{"compound": "hexagonal La₂O₃", "system": "complex of a Hf-for-La substitution and a Sr-for-La substitution, charge +1, spin 1/2, about C1 symmetry, nucleus: La with 7 O at 2.34 to 2.80 Å, 2.8 Å from the atom with the most spin", "method": "HSE06", "remark": "a lower, rearranged state exists; the isotropic part lacks core polarization", "isotropic ¹³⁹La hyperfine coupling a [MHz]": -20.3, "axial ¹³⁹La hyperfine coupling b (A∥ = a + 2b) [MHz]": -1.19}
{"compound": "HfZrO4", "space_group": "Pc", "system": "La on Zr's site next to La on Zr's site, polar orthorhombic phase, Hf and Zr in alternate (001) planes, charge -1, spin 1/2, about C1 symmetry, nucleus: La with 8 O at 2.30 to 2.85 Å, part of the defect, 2.3 Å from the atom with the most spin", "method": "PBEsol on HSE06 geometries", "remark": "this charge is never the stable one; the isotropic part lacks core polarization", "isotropic ¹³⁹La hyperfine coupling a [MHz]": 59.8, "axial ¹³⁹La hyperfine coupling b (A∥ = a + 2b) [MHz]": 58.3}
{"compound": "corundum (Al₂O₃)", "system": "complex of a La-for-Al substitution and Cu at an interstitial site, charge +3, spin 1, about C1 symmetry, nucleus: La with 9 O at 2.12 to 2.89 Å, part of the defect, 4.09 Å from the atom with the most spin", "method": "HSE06", "remark": "hardly checked against measurements for such a metal; the isotropic part lacks core polarization", "isotropic ¹³⁹La hyperfine coupling a [MHz]": 5.09, "axial ¹³⁹La hyperfine coupling b (A∥ = a + 2b) [MHz]": 2.97}
{"compound": "monoclinic ZrO₂", "space_group": "P2₁/c", "system": "complex of a La-for-Zr substitution and a Ta-for-Zr substitution, charge -1, spin 1/2, about C1 symmetry, nucleus: La with 7 O at 2.27 to 2.46 Å, part of the defect, 3.38 Å from the atom with the most spin", "method": "HSE06", "remark": "hardly checked against measurements for such a metal; the isotropic part lacks core polarization", "isotropic ¹³⁹La hyperfine coupling a [MHz]": 0.76, "axial ¹³⁹La hyperfine coupling b (A∥ = a + 2b) [MHz]": 0.58}
{"compound": "monoclinic HfO2", "space_group": "P21/c", "system": "La on Hf's site next to Zr on Hf's site, charge +2, spin 3/2, about C1 symmetry, nucleus: La with 7 O at 2.34 to 2.42 Å, part of the defect, 4.31 Å from the atom with the most spin", "method": "HSE06", "remark": "the isotropic part lacks core polarization", "isotropic ¹³⁹La hyperfine coupling a [MHz]": 67.6, "axial ¹³⁹La hyperfine coupling b (A∥ = a + 2b) [MHz]": -10.1}
{"compound": "HfSiO₄", "space_group": "I4₁/amd", "system": "complex of a La-for-Hf substitution and H at an interstitial site, charge +1, spin 1/2, about C1 symmetry, nucleus: La with 8 O at 2.24 to 2.50 Å and 1 H at 2.64 Å, part of the defect, 4.79 Å from the atom with the most spin", "method": "DD-PBE0 on HSE06 geometries", "remark": "the defect's images may have set the spin's place; the isotropic part lacks core polarization", "isotropic ¹³⁹La hyperfine coupling a [MHz]": 14.7, "axial ¹³⁹La hyperfine coupling b (A∥ = a + 2b) [MHz]": 7.02}